Relaxed structures from a DFT study of these cases:
- N on O's site with added H near the interface of amorphous Al2O3 on amorphous InGaZn4O7
- N on O's site near the interface of amorphous Al2O3 on amorphous InGaZn4O7

They can include metastable forms and reference structures, such as a clean host or a free molecule. Learned potentials proposed many of the starting structures, and made any amorphous part.

A periodic cell (Al52Ga11HIn11NO154Zn44), relaxed in r2SCAN:
274
Lattice="11 0 0 0 11 0 0 0 25.5228" pbc="T T T"
Zn 3.565 4.396 0.048
Al 3.618 1.351 0.051
Zn 0.549 1.324 0.203
O 5.518 3.892 0.171
O 8.556 7.744 0.169
Al 10.682 4.572 0.357
Zn 2.232 6.975 0.397
Zn 10.509 7.898 0.438
Zn 5.084 8.634 0.382
Ga 6.643 0.499 0.518
O 7.004 9.729 0.577
In 7.558 5.808 0.664
O 3.207 8.845 0.799
Zn 8.61 2.306 1.427
O 2.981 5.596 1.442
O 6.004 7.192 1.428
O 3.944 1.869 1.709
O 10.414 1.555 1.827
O 6.863 1.368 2.123
O 7.752 3.984 2.065
O 10.844 4.466 2.148
O 0.873 7.595 2.082
In 7.738 8.445 2.115
In 5.691 3.195 2.272
Zn 4.449 6.52 2.381
Zn 1.349 5.691 2.591
O 8.693 6.598 2.567
Zn 2.356 8.894 2.639
Zn 10.709 10.886 2.778
O 9.532 9.358 2.93
O 1.657 10.674 3.027
Ga 3.033 0.948 3.052
Zn 0.318 2.764 3.167
O 4.853 4.873 3.311
Zn 10.463 7.667 3.505
In 8.935 4.811 3.642
O 3.787 7.902 3.627
O 6.937 9.593 3.63
O 2.143 2.424 3.806
O 4.38 10.981 3.827
Zn 6.279 0.626 3.85
O 5.467 2.522 4.38
Zn 5.272 8.936 4.444
O 1.947 5.45 4.452
Ga 8.628 10.023 4.575
O 10.18 3.346 4.709
In 3.424 3.827 4.665
O 10.262 0.162 4.771
Zn 5.716 5.753 4.813
O 0.907 8.353 4.824
O 9.958 6.281 5.028
Zn 2.595 7.292 5.077
Zn 0.984 10.294 5.191
O 7.66 0.457 5.327
O 7.546 5.023 5.265
O 6.314 7.385 5.553
Zn 4.266 0.497 5.711
In 0.373 4.801 5.747
O 8.891 8.627 5.746
Zn 9.404 1.587 5.885
Ga 8.085 6.862 5.89
O 4.634 4.674 6.087
O 2.405 0.214 6.164
In 6.422 3.25 6.184
O 5.103 9.773 6.19
O 1.832 3.553 6.641
In 10.71 7.897 6.561
O 3.234 7.744 6.837
Zn 6.651 10.854 6.903
O 5.356 1.478 7.033
Zn 1.496 1.635 6.986
O 8.163 2.459 7.136
Zn 5.314 8.204 7.266
O 0.568 6.141 7.429
O 0.711 9.463 7.419
Zn 2.737 9.598 7.417
O 10.683 1.487 7.562
O 8.757 6.903 7.689
Zn 4.706 5.2 7.951
O 6.241 4.071 8.21
Zn 2.306 6.81 8.218
O 6.775 9.715 8.445
Zn 9.673 2.877 8.507
Ga 1.973 3.807 8.503
O 5.627 6.824 8.534
Zn 4.204 1.134 8.561
Zn 10.991 10.823 8.569
Zn 6.951 2.372 8.801
O 2.532 2.084 8.884
Zn 7.303 5.651 8.855
O 3.818 10.259 8.882
O 3.107 5.118 9.044
Zn 10.252 5.723 8.956
In 8.341 8.528 9.07
O 8.791 4.487 9.325
O 0.397 3.979 9.404
O 9.496 10.143 9.668
O 5.622 1.412 9.933
O 2.438 7.602 9.931
O 8.55 2.055 10.034
Zn 5.756 10.26 10.108
O 1.164 10.829 10.145
O 10.449 7.149 10.252
O 7.598 7.121 10.374
Zn 5.596 7.249 10.475
In 2.899 9.555 10.687
Ga 8.608 0.405 10.822
In 1.983 1.573 10.896
Zn 3.49 5.512 10.991
Ga 8.43 3.675 11.091
Ga 1.064 7.252 11.089
O 4.832 8.934 11.244
Zn 10.761 9.895 11.341
Ga 5.428 2.455 11.414
O 3.635 3.202 11.396
O 6.621 3.842 11.362
Zn 0.42 4.391 11.354
O 7.195 10.493 11.424
Zn 8.968 6.959 11.743
O 3.394 0.336 11.824
O 9.614 4.914 11.826
O 1.681 5.749 12.049
N 4.956 6.155 11.953
O 1.213 8.812 12.039
O 9.937 0.482 12.067
O 0.785 2.674 12.171
H 3.335 3.494 12.278
O 9.416 8.687 12.629
Zn 6.398 5.297 12.795
O 8.477 2.583 12.876
Zn 4.763 7.772 12.988
Zn 7.723 9.578 13.025
O 5.6 1.641 13.137
Ga 10.222 1.986 13.124
Al 4.089 0.513 13.408
O 8.023 6.227 13.596
Zn 0.036 8.601 13.683
Zn 9.68 5.275 13.774
O 2.988 7.536 13.882
Al 2.023 6.048 13.981
Ga 7.157 2.388 14.124
O 6.388 8.358 14.119
Zn 1.588 2.674 14.18
O 2.786 4.388 14.189
O 0.215 6.679 14.188
O 3.214 1.661 14.32
Zn 4.41 3.2 14.268
O 4.237 9.986 14.347
O 0.213 1.24 14.426
O 10.553 3.729 14.388
O 6.252 4.039 14.392
O 7.219 10.69 14.61
Al 2.873 8.908 14.947
O 1.256 9.627 14.85
Al 7.602 7.306 14.957
Al 5.811 9.775 15.256
Al 0.38 10.994 15.569
O 7.836 1.899 15.794
O 9.084 7.81 15.834
O 1.795 5.962 15.924
Al 8.146 0.185 15.997
O 4.358 5.691 16.017
Al 0.176 6.718 16.011
O 9.726 10.412 15.967
Al 10.777 3.783 16.111
Al 5.93 4.792 16.09
O 4.619 3.256 16.241
Al 2.948 4.467 16.15
O 6.835 6.39 16.231
O 1.513 3.25 16.261
O 5.341 0.166 16.573
O 10.118 5.42 16.587
O 3.204 8.39 16.596
O 6.391 8.913 16.71
O 7.413 4.169 17.025
Al 9.752 8.952 16.976
O 0.912 0.537 17.075
O 0.354 8.176 17.066
Al 4.862 1.773 17.162
O 9.876 2.88 17.258
Al 3.556 6.505 17.43
Al 1.631 1.996 17.541
Al 7.985 2.542 17.545
Al 8.584 5.373 17.56
O 7.752 0.013 17.743
Al 6.452 7.464 17.799
Al 1.938 8.643 17.832
O 3.057 4.753 17.934
O 3.293 1.529 17.961
Al 6.096 10.244 17.99
O 6.199 2.326 18.24
O 5.064 6.542 18.444
O 7.814 6.612 18.576
O 2.45 7.2 18.642
O 9.495 9.422 18.675
O 2.224 10.027 18.845
O 1.113 2.942 18.936
O 8.811 1.901 19.107
Al 10.22 3.076 19.113
O 9.198 4.581 19.114
O 5.989 8.817 19.089
Al 8.953 0.137 19.248
O 5.096 0.132 19.335
Al 3.334 0.33 19.264
Al 2.519 4.191 19.489
Al 5.764 3.1 19.743
O 3.96 3.116 20.105
O 6.478 4.694 20.075
O 1.145 5.296 20.082
Al 5.209 5.928 20.096
Al 10.012 8.498 20.075
Al 8.202 5.623 20.168
O 0.739 8.403 20.16
O 10.685 0.247 20.273
Al 2.034 6.961 20.346
Al 1.19 10.136 20.433
O 9.356 6.986 20.487
O 3.582 5.583 20.646
Al 5.048 8.643 20.582
O 7.763 10.805 20.565
O 2.454 0.415 20.802
Al 6.112 0.344 20.872
O 10.544 3.026 20.953
O 3.317 8.339 20.994
O 5.911 2.067 21.168
O 5.864 7.158 21.202
Al 0.58 4.36 21.433
Al 10.749 1.426 21.679
O 9.529 9.185 21.655
O 5.303 9.986 21.671
Al 4.252 2.632 21.853
O 8.377 5.546 22.042
O 2.2 3.753 22.051
O 1.839 6.639 22.154
Al 9.035 7.294 22.207
Al 8.411 10.48 22.237
O 0.958 10.062 22.374
O 9.238 1.126 22.533
Al 3.292 5.335 22.519
Al 2.354 0.315 22.596
O 3.964 1.147 22.78
O 4.719 4.084 22.818
Al 2.979 8.068 22.767
O 1.07 1.612 22.947
O 6.843 0.315 23.01
O 10.795 4.805 22.975
O 7.635 7.942 23.011
Al 5.978 7.217 23.094
O 4.215 6.825 23.174
O 10.442 7.49 23.294
O 7.556 3.374 23.403
Al 8.962 4.572 23.351
Al 10.622 9.307 23.387
Al 5.072 10.565 23.397
O 3.262 9.844 23.503
Al 7.902 1.655 23.561
Al 0.826 6.351 23.674
Al 1.648 3.261 23.783
O 8.971 9.945 23.907
Al 6.043 4.213 24.003
O 2.28 5.086 24.096
O 5.754 8.864 24.101
O 6.541 5.876 24.213
O 1.943 7.862 24.244
Al 7.701 8.89 24.56
O 3.03 2.738 24.761
Al 2.123 9.568 25.026
O 5.047 0.412 25.095
O 0.4 3.155 25.118
O 9.074 4.722 25.135
O 0.298 9.537 25.102
O 8.018 1.473 25.287
O 0.339 6.138 25.437
O 2.175 0.322 25.51

A periodic cell (Al52Ga11HIn11NO154Zn44), relaxed in r2SCAN:
274
Lattice="11 0 0 0 11 0 0 0 25.5228" pbc="T T T"
Al 3.617 1.36 0.032
Zn 3.563 4.401 0.047
Zn 0.546 1.339 0.167
O 5.514 3.903 0.17
O 8.554 7.756 0.164
Al 10.676 4.588 0.349
Zn 2.248 6.964 0.36
Zn 10.507 7.909 0.441
Zn 5.081 8.638 0.369
Ga 6.637 0.503 0.514
O 7 9.734 0.572
In 7.55 5.817 0.66
O 3.201 8.849 0.778
Zn 8.6 2.312 1.415
O 2.981 5.607 1.438
O 5.989 7.202 1.42
O 3.945 1.88 1.691
O 10.412 1.565 1.799
O 6.857 1.366 2.12
O 7.745 3.981 2.056
O 10.842 4.476 2.138
O 0.864 7.609 2.1
In 7.727 8.446 2.109
In 5.689 3.203 2.276
Zn 4.452 6.519 2.388
O 8.652 6.587 2.544
Zn 1.346 5.702 2.579
Zn 2.368 8.9 2.6
Zn 10.667 10.89 2.72
O 9.529 9.348 2.928
Ga 3.036 0.969 3.03
O 1.646 10.685 2.997
Zn 0.311 2.772 3.152
O 4.842 4.878 3.327
Zn 10.476 7.681 3.53
In 8.916 4.816 3.632
O 3.782 7.92 3.614
O 6.937 9.598 3.629
O 2.138 2.43 3.795
O 4.358 10.992 3.83
Zn 6.267 0.637 3.855
O 5.487 2.525 4.367
O 1.937 5.47 4.447
Zn 5.282 8.923 4.443
Ga 8.627 10.029 4.573
O 10.262 0.174 4.738
O 10.168 3.351 4.689
In 3.407 3.834 4.687
Zn 5.72 5.733 4.843
O 0.904 8.398 4.872
O 9.94 6.31 5
Zn 1.037 10.354 5.017
Zn 2.591 7.314 5.058
O 7.658 0.455 5.33
O 7.554 5.011 5.278
O 6.334 7.381 5.544
Zn 4.226 0.46 5.721
In 0.35 4.804 5.72
O 8.898 8.652 5.77
Zn 9.411 1.569 5.896
Ga 8.109 6.864 5.885
O 4.638 4.652 6.108
O 2.357 0.155 6.174
In 6.429 3.224 6.186
O 5.09 9.751 6.187
O 1.807 3.538 6.608
In 10.714 7.961 6.599
O 3.25 7.735 6.821
Zn 6.636 10.841 6.892
O 5.34 1.457 7
Zn 1.504 1.617 7.006
O 8.182 2.443 7.149
Zn 5.339 8.175 7.262
O 0.517 6.132 7.389
Zn 2.729 9.569 7.431
O 10.687 1.431 7.569
O 8.746 6.901 7.696
O 0.767 9.293 7.723
Zn 4.705 5.134 8.008
Zn 2.276 6.705 8.078
O 6.262 4.041 8.209
O 6.754 9.672 8.417
Zn 9.716 2.84 8.534
Ga 1.99 3.804 8.479
O 5.633 6.79 8.538
Zn 4.243 1.155 8.572
Zn 0.042 10.82 8.634
O 2.551 2.079 8.837
Zn 7.005 2.363 8.819
Zn 7.331 5.631 8.817
Zn 10.255 5.696 8.945
O 3.792 10.281 8.895
O 3.071 5.149 8.999
In 8.335 8.536 9.081
O 8.802 4.46 9.328
O 0.406 3.955 9.386
O 9.506 10.136 9.691
O 5.698 1.355 9.916
O 2.459 7.62 9.861
O 8.59 2.033 10.073
Zn 5.72 10.195 10.085
O 10.534 7.106 10.239
H 3.298 7.225 10.163
O 1.155 10.963 10.261
O 7.629 7.098 10.373
Zn 5.634 7.146 10.481
In 2.859 9.686 10.722
Ga 8.566 0.37 10.833
In 2.123 1.704 10.944
Ga 8.435 3.67 11.109
Ga 1.094 7.199 11.139
O 4.74 8.841 11.167
Zn 0.412 4.378 11.341
Ga 5.415 2.429 11.384
O 3.691 3.112 11.434
O 6.625 3.828 11.358
Zn 10.763 9.929 11.378
O 7.184 10.369 11.381
Zn 3.576 5.006 11.582
Zn 9.01 6.941 11.729
O 9.62 4.936 11.824
O 3.469 0.352 11.851
N 4.976 6.158 11.989
O 1.248 8.803 11.986
O 1.699 5.724 12.088
O 9.803 0.401 12.183
O 0.73 2.661 12.156
O 9.459 8.652 12.618
Zn 6.457 5.307 12.799
O 8.497 2.638 12.899
Zn 4.762 7.792 12.988
Zn 7.775 9.571 13.032
O 5.638 1.631 13.146
Ga 10.21 1.956 13.117
Al 4.121 0.552 13.446
O 8.049 6.237 13.612
Zn 0.057 8.61 13.692
Zn 9.688 5.272 13.786
O 2.985 7.559 13.891
Ga 7.145 2.411 14.117
Zn 1.587 2.72 14.144
Zn 4.364 3.253 14.13
Al 2.017 6.083 14.065
O 6.394 8.355 14.11
O 2.769 4.439 14.226
O 0.233 6.703 14.225
O 3.204 1.682 14.336
O 4.254 9.996 14.342
O 0.219 1.27 14.431
O 10.601 3.768 14.4
O 6.236 4.057 14.372
O 7.245 10.671 14.604
O 1.265 9.658 14.823
Al 7.606 7.314 14.965
Al 2.883 8.94 14.95
Al 5.825 9.776 15.245
Al 0.389 0.018 15.563
O 7.83 1.907 15.781
O 9.079 7.832 15.846
Al 8.155 0.2 15.986
O 4.362 5.709 16.021
O 1.815 6.004 15.988
Al 0.179 6.737 16.049
O 9.737 10.434 15.962
Al 10.789 3.801 16.124
Al 5.92 4.793 16.068
O 4.604 3.267 16.186
Al 2.981 4.447 16.161
O 6.844 6.391 16.236
O 1.52 3.267 16.274
O 5.348 0.179 16.554
O 10.116 5.437 16.605
O 3.203 8.429 16.598
O 6.38 8.917 16.704
O 7.406 4.173 17.007
Al 9.75 8.98 16.976
O 0.923 0.54 17.076
Al 4.852 1.792 17.118
O 0.354 8.214 17.068
O 9.874 2.886 17.252
Al 3.529 6.509 17.419
Al 1.631 2.007 17.54
Al 7.978 2.55 17.533
Al 8.559 5.39 17.549
O 7.753 0.021 17.731
Al 6.436 7.475 17.799
Al 1.94 8.669 17.834
O 3.298 1.545 17.95
O 3.079 4.747 17.946
Al 6.092 10.258 17.977
O 6.182 2.338 18.215
O 5.039 6.572 18.445
O 7.794 6.62 18.581
O 2.432 7.213 18.633
O 9.493 9.439 18.677
O 1.107 2.946 18.94
O 2.228 10.047 18.852
O 8.798 1.913 19.1
Al 10.209 3.088 19.107
O 9.181 4.59 19.104
O 5.995 8.836 19.085
Al 8.949 0.15 19.242
O 5.096 0.144 19.328
Al 3.336 0.356 19.262
Al 2.514 4.194 19.495
Al 5.752 3.104 19.725
O 3.951 3.112 20.112
O 6.46 4.699 20.062
O 1.135 5.309 20.07
Al 5.196 5.937 20.085
Al 10.01 8.509 20.071
Al 8.19 5.633 20.159
O 0.736 8.421 20.16
O 10.682 0.265 20.272
Al 2.025 6.973 20.337
Al 1.187 10.155 20.43
O 9.355 6.995 20.48
O 3.573 5.586 20.643
Al 5.045 8.651 20.57
O 7.763 10.815 20.561
O 2.453 0.434 20.803
Al 6.111 0.349 20.859
O 10.529 3.044 20.951
O 3.314 8.345 20.984
O 5.916 2.073 21.155
O 5.856 7.165 21.195
Al 0.563 4.382 21.425
Al 10.743 1.444 21.675
O 9.525 9.196 21.652
O 5.3 9.994 21.663
Al 4.27 2.634 21.851
O 2.178 3.778 22.048
O 8.363 5.558 22.034
O 1.83 6.65 22.146
Al 9.029 7.305 22.198
Al 8.408 10.492 22.232
O 0.954 10.077 22.375
O 9.234 1.139 22.531
Al 3.282 5.344 22.512
Al 2.351 0.329 22.593
O 3.965 1.157 22.783
O 4.711 4.09 22.817
Al 2.974 8.078 22.754
O 1.065 1.625 22.946
O 6.839 0.324 23.004
O 10.781 4.829 22.969
O 7.63 7.952 23.004
Al 5.972 7.226 23.083
O 4.208 6.835 23.169
Al 8.95 4.587 23.344
O 10.432 7.503 23.29
O 7.547 3.385 23.4
Al 10.615 9.319 23.383
Al 5.071 10.57 23.389
O 3.26 9.852 23.493
Al 7.895 1.666 23.554
Al 0.813 6.365 23.663
Al 1.642 3.279 23.773
O 8.966 9.957 23.902
Al 6.036 4.225 24.001
O 2.276 5.104 24.096
O 5.75 8.873 24.092
O 6.534 5.887 24.208
O 1.932 7.876 24.23
Al 7.698 8.898 24.554
O 3.021 2.751 24.754
Al 2.116 9.578 25.01
O 5.044 0.416 25.088
O 0.393 3.174 25.104
O 9.068 4.736 25.128
O 0.292 9.549 25.102
O 8.009 1.479 25.279
O 0.338 6.155 25.436
O 2.172 0.331 25.497

A periodic cell (Al52Ga11HIn11NO154Zn44, charge +6), relaxed in r2SCAN:
274
Lattice="11 0 0 0 11 0 0 0 25.5228" pbc="T T T"
Zn 3.535 4.283 0.023
O 5.458 3.749 0.127
Zn 0.556 1.285 0.15
Zn 2.43 6.833 0.187
Al 10.686 4.528 0.322
O 8.592 7.754 0.269
Zn 10.559 7.838 0.374
Zn 5.06 8.658 0.387
Ga 6.64 0.487 0.501
In 7.576 5.832 0.645
O 7.028 9.727 0.602
O 3.169 8.746 0.808
Zn 8.611 2.287 1.357
O 2.984 5.53 1.409
O 5.991 7.213 1.417
O 3.906 1.848 1.671
O 10.394 1.504 1.789
O 7.719 3.947 1.984
O 6.855 1.33 2.125
O 10.785 4.426 2.128
In 5.688 3.156 2.192
O 0.758 7.568 2.199
In 7.627 8.462 2.167
Zn 4.447 6.5 2.304
Zn 1.306 5.676 2.455
O 8.524 6.543 2.644
Zn 2.276 8.801 2.628
Zn 10.525 10.805 2.653
O 1.572 10.647 2.921
Ga 2.986 0.902 2.955
Zn 0.282 2.727 3.117
O 9.427 9.287 3.102
O 4.885 4.866 3.25
Zn 10.199 7.467 3.28
In 8.826 4.702 3.59
O 3.781 7.843 3.607
Zn 6.229 0.623 3.832
O 2.094 2.339 3.812
O 6.861 9.569 3.769
O 4.295 10.959 3.875
O 5.418 2.506 4.328
O 1.873 5.369 4.36
Zn 5.117 9.008 4.447
In 3.433 3.798 4.473
O 10.105 3.339 4.676
Ga 8.547 10.011 4.714
O 10.155 0.185 4.762
Zn 5.694 5.778 4.756
Zn 0.988 10.547 4.848
O 9.871 6.432 5.017
Zn 2.686 7.052 5.003
O 1.32 8.578 5.065
O 7.497 4.983 5.261
O 7.554 0.472 5.416
In 0.281 4.807 5.645
O 6.302 7.377 5.619
Zn 4.109 0.581 5.709
Zn 9.335 1.591 5.891
Ga 8.068 6.8 5.903
O 4.552 4.664 5.992
In 6.351 3.247 6.123
O 8.832 8.734 6.103
O 2.26 0.188 6.177
In 10.781 7.997 6.336
O 4.69 9.673 6.329
O 1.643 3.569 6.662
Zn 2.66 9.288 6.685
O 3.263 7.292 6.867
Zn 6.434 10.89 6.891
O 5.241 1.506 6.959
Zn 1.454 1.667 6.973
O 8.205 2.614 7.159
Zn 5.246 8.048 7.219
O 0.319 6.108 7.354
O 10.678 1.265 7.604
O 8.466 6.714 7.745
Zn 4.349 5.402 7.758
O 0.934 8.98 7.814
O 5.782 3.946 8.241
Zn 1.828 7.054 8.15
O 6.733 9.846 8.434
Zn 4.477 2.391 8.491
Zn 9.762 2.699 8.545
Ga 1.747 3.918 8.462
Zn 0.175 10.623 8.523
O 5.425 6.779 8.675
In 8.334 8.597 8.727
Zn 7.184 2.703 8.842
Zn 9.944 5.682 8.81
O 2.577 2.254 8.855
Zn 7.015 5.679 8.882
O 2.879 5.18 9.133
O 0.137 3.939 9.356
O 8.425 4.481 9.405
O 9.527 10.101 9.613
O 5.731 1.666 9.922
H 3.314 7.198 9.879
O 2.44 7.612 9.948
Zn 5.822 10.683 10.03
O 10.499 7.044 10.132
O 8.661 2.103 10.177
O 1.222 10.878 10.236
O 7.585 7.36 10.317
Zn 5.776 7.818 10.342
O 4.607 9.236 10.269
Ga 8.587 0.351 10.696
In 2.143 1.696 10.849
In 2.774 9.633 10.936
Zn 3.127 4.935 11.071
Ga 0.993 7.093 11.116
Ga 8.31 3.778 11.176
Zn 0.114 4.27 11.305
Zn 10.73 9.804 11.271
Ga 5.392 2.648 11.433
O 3.634 3.181 11.519
O 6.499 4.133 11.518
O 7.147 10.575 11.453
Zn 8.993 7.078 11.582
O 3.586 0.419 11.711
O 9.451 5.073 11.898
O 1.253 8.668 12.003
O 0.681 2.565 12.101
O 1.438 5.548 12.053
O 9.735 0.275 12.189
O 5.156 6.753 12.21
N 3.964 6.394 12.373
O 9.533 8.68 12.542
Ga 10.133 1.865 12.943
O 8.495 2.752 12.929
Zn 6.656 5.436 12.966
Zn 8.068 9.842 13.009
O 5.603 1.834 13.203
Al 4.237 0.608 13.304
O 3.364 6.809 13.385
O 7.987 6.513 13.733
Zn 0.131 8.741 13.707
Zn 9.642 5.582 13.843
Al 1.504 5.532 13.99
Zn 1.598 2.629 14.102
Ga 7.19 2.559 14.209
Zn 4.382 3.161 14.241
O 2.837 4.285 14.23
O 0.217 6.899 14.218
O 0.086 4.342 14.291
O 4.27 10.196 14.303
O 3.069 1.373 14.373
O 6.25 4.189 14.428
O 1.127 10.192 14.4
O 5.898 8.137 14.492
O 10.813 1.762 14.612
O 7.288 10.404 14.668
Al 7.428 7.474 15.164
Zn 4.203 7.581 15.3
Al 5.719 9.765 15.314
Al 2.7 10.532 15.28
Al 0.189 0.281 15.419
O 7.763 1.823 15.789
O 1.78 5.895 15.823
O 8.925 8.037 15.918
Al 10.866 3.846 16.017
Al 0.256 6.773 16.035
Al 8.067 0.113 16.068
O 9.773 10.595 16.136
O 1.566 3.232 16.24
O 4.676 3.297 16.218
Al 2.929 4.469 16.173
Al 6 4.787 16.175
O 4.33 5.809 16.196
O 3.04 8.976 16.199
O 6.865 6.369 16.402
O 1.549 0.494 16.486
O 10.115 5.496 16.515
O 5.382 0.184 16.572
O 6.201 8.851 16.836
O 7.515 4.145 16.949
O 0.421 8.275 16.958
Al 9.794 9.03 17.023
O 9.961 2.883 17.122
Al 4.981 1.806 17.198
Al 1.799 1.964 17.471
Al 8.095 2.557 17.52
Al 8.618 5.399 17.56
Al 2.043 8.735 17.677
O 7.738 10.869 17.786
Al 3.749 6.127 17.916
O 3.422 1.535 17.981
O 3.076 4.538 18.01
Al 6.534 7.45 17.988
Al 6.085 10.191 18.086
O 6.312 2.346 18.241
O 2.616 7.285 18.486
O 5.28 6.342 18.644
O 7.943 6.609 18.676
O 9.568 9.373 18.726
O 2.201 10.11 18.746
O 1.16 2.754 18.901
O 8.938 1.813 18.974
O 9.251 4.501 19.037
Al 10.311 3.017 19.056
O 6.028 8.752 19.202
Al 8.99 0.067 19.282
Al 3.392 0.326 19.3
O 5.149 0.114 19.373
Al 2.571 4.03 19.672
Al 5.892 3.013 19.802
O 1.202 5.282 19.955
O 0.812 8.376 20.077
Al 10.075 8.384 20.092
O 4.069 3.014 20.159
O 6.628 4.579 20.166
Al 8.341 5.527 20.205
O 10.712 0.232 20.271
Al 5.364 5.782 20.333
Al 2.054 6.972 20.284
Al 1.2 10.12 20.417
O 3.642 5.522 20.601
O 9.579 6.82 20.565
O 7.805 10.761 20.576
Al 5.08 8.548 20.668
O 2.499 0.337 20.809
O 10.566 3.056 20.893
Al 6.167 0.26 20.962
O 3.334 8.267 20.951
O 6.029 1.996 21.222
O 5.923 7.102 21.321
Al 0.534 4.462 21.368
Al 10.758 1.452 21.645
O 9.528 9.09 21.637
O 5.304 9.913 21.705
Al 4.396 2.54 21.898
O 2.154 3.791 21.92
O 8.36 5.521 22.065
O 1.821 6.589 22.092
Al 9.054 7.252 22.244
Al 8.471 10.44 22.24
O 0.982 9.992 22.359
O 9.258 1.115 22.505
Al 3.28 5.302 22.494
Al 2.373 0.264 22.597
Al 2.961 8.043 22.734
O 4.008 1.076 22.788
O 4.737 4.06 22.789
O 1.096 1.587 22.882
O 6.869 0.248 22.992
O 10.788 4.79 22.957
O 7.673 7.866 23.114
O 4.195 6.799 23.176
Al 5.986 7.193 23.191
O 7.557 3.345 23.408
Al 8.958 4.536 23.356
O 10.443 7.459 23.353
Al 10.661 9.269 23.406
Al 5.082 10.494 23.422
Al 7.907 1.623 23.529
O 3.27 9.79 23.507
Al 1.615 3.226 23.696
Al 0.816 6.31 23.651
O 9.019 9.921 23.902
Al 6.043 4.163 24.013
O 2.277 5.041 24.048
O 5.769 8.833 24.136
O 1.92 7.828 24.196
O 6.495 5.828 24.288
Al 7.757 8.877 24.604
O 2.999 2.679 24.669
Al 2.127 9.523 25.031
O 5.042 0.35 25.106
O 0.386 3.113 25.067
O 9.082 4.734 25.125
O 0.315 9.508 25.127
O 8.012 1.436 25.257
O 2.185 0.278 25.497
Al 3.616 1.321 25.514
O 0.409 6.088 25.461
